First-principles data

Mn5Ir2 [C2/m, #12] by r2SCAN → formation energy -0.36 eV per atom